DFT results

Calculations on the titanium–silicon complex (TiIn–SiIn) in c-indium oxide (defect charge +2, C1 point symmetry) with PBEsol at r2SCAN's lattice yield a mean distance from Si to 4 O neighbours (for the defect's Si) of 1.710 Å.